Computed values

Calculations on the Y_Si defect in 4H-silicon carbide (4H, Si(k) site, neutral charge state, 1 unpaired electron, defect concentration 1 × 10²⁰ cm⁻³) with HSE06 (partly with r²SCAN force constants) + T-matrix and Boltzmann transport (remark: the same calculation in r2SCAN missed its lab check; leaves out scattering by the defect's spin or reorientation; rough, as its electronic state depends on the k-points) yield a mean phonon-defect scattering rate τ⁻¹ at a frequency of 2 THz of 2.9 ns⁻¹, a mean phonon-defect scattering rate τ⁻¹ at a frequency of 3 THz of 340 ns⁻¹, a mean phonon-defect scattering rate τ⁻¹ at a frequency of 4 THz of 270 ns⁻¹, a mean phonon-defect scattering rate τ⁻¹ at a frequency of 6 THz of 82 ns⁻¹, a mean phonon-defect scattering rate τ⁻¹ at a frequency of 8 THz of 97 ns⁻¹ and a mean phonon-defect scattering rate τ⁻¹ at a frequency of 12 THz of 100 ns⁻¹.
Calculations on the Mo_In defect in bixbyite indium oxide (C2-symmetry In site, charge +2, N↑ − N↓ = 1, free carriers not scattering phonons, 1e20 cm⁻³ defects) with PBEsol (partly with r²SCAN force constants) + T-matrix and Boltzmann transport (remark: the same calculation in r2SCAN missed its lab check on dopants that give free carriers; the defect's scattering is probably a little low; leaves out scattering by the defect's spin or reorientation; the force constants are rough; sensitive to a small gap between the defect's levels) yield a mean phonon-defect scattering rate τ⁻¹ at a frequency of 0.5 THz of 0.038 ns⁻¹, a mean phonon-defect scattering rate τ⁻¹ at a frequency of 1 THz of 0.61 ns⁻¹, a mean phonon-defect scattering rate τ⁻¹ at a frequency of 1.5 THz of 3.1 ns⁻¹, a mean phonon-defect scattering rate τ⁻¹ at a frequency of 2 THz of 12 ns⁻¹, a mean phonon-defect scattering rate τ⁻¹ at a frequency of 3 THz of 75 ns⁻¹ and a mean phonon-defect scattering rate τ⁻¹ at a frequency of 4 THz of 77 ns⁻¹.
With HSE06 (partly with r²SCAN force constants) + T-matrix and Boltzmann transport, we obtain for the Pt_Al defect in wurtzite aluminum nitride (charge state +1, 2 unpaired electrons, free-carrier scattering neglected, defect concentration 1 × 10²⁰ cm⁻³) (remark: the same calculation in r2SCAN missed its lab check on dopants that give free carriers; the defect's scattering is probably a little low; leaves out scattering by the defect's spin or reorientation) a mean phonon-defect scattering rate τ⁻¹ at a frequency of 2 THz of 190 ns⁻¹, a mean phonon-defect scattering rate τ⁻¹ at a frequency of 3 THz of 260 ns⁻¹, a mean phonon-defect scattering rate τ⁻¹ at a frequency of 4 THz of 63 ns⁻¹, a mean phonon-defect scattering rate τ⁻¹ at a frequency of 6 THz of 71 ns⁻¹, a mean phonon-defect scattering rate τ⁻¹ at a frequency of 8 THz of 100 ns⁻¹ and a mean phonon-defect scattering rate τ⁻¹ at a frequency of 12 THz of 130 ns⁻¹.
Calculations on the Na_i defect in beta-silicon nitride (1E20 defects/cc, defect charge +1, free-carrier scattering off) with PBEsol (partly with r²SCAN force constants) + T-matrix and Boltzmann transport (remark: the same calculation in r2SCAN missed its lab check on dopants that give free carriers; the defect's scattering is probably a little low; this method makes the pure crystal's conductivity far too high; rough, as an atom is too loosely held to be harmonic) yield a mean phonon-defect scattering rate τ⁻¹ at a frequency of 2 THz of 1.3 ns⁻¹, a mean phonon-defect scattering rate τ⁻¹ at a frequency of 3 THz of 13 ns⁻¹, a mean phonon-defect scattering rate τ⁻¹ at a frequency of 4 THz of 8.9 ns⁻¹, a mean phonon-defect scattering rate τ⁻¹ at a frequency of 6 THz of 27 ns⁻¹, a mean phonon-defect scattering rate τ⁻¹ at a frequency of 8 THz of 90 ns⁻¹ and a mean phonon-defect scattering rate τ⁻¹ at a frequency of 12 THz of 36 ns⁻¹.
With HSE06 (partly with r²SCAN force constants) + T-matrix and Boltzmann transport, we obtain for the Cr_Sn defect in rutile tin dioxide (space group P42/mnm, tetragonal) (neutral defect with 2 unpaired electrons, concentration 1 × 10²⁰ cm⁻³) (remark: the same calculation in r2SCAN missed its lab check; leaves out scattering by the defect's spin or reorientation) a mean phonon-defect scattering rate τ⁻¹ at a frequency of 1.5 THz of 0.76 ns⁻¹, a mean phonon-defect scattering rate τ⁻¹ at a frequency of 2 THz of 2.3 ns⁻¹, a mean phonon-defect scattering rate τ⁻¹ at a frequency of 3 THz of 9.9 ns⁻¹, a mean phonon-defect scattering rate τ⁻¹ at a frequency of 4 THz of 40 ns⁻¹, a mean phonon-defect scattering rate τ⁻¹ at a frequency of 6 THz of 69 ns⁻¹ and a mean phonon-defect scattering rate τ⁻¹ at a frequency of 8 THz of 94 ns⁻¹.